compound & space group & functional & ΔE$_{f}$ [eV per atom] \\
\hline
Rb$_{4}$H$_{4}$TeS$_{3}$ & Cm & r²SCAN+D3(BJ) & -0.75 \\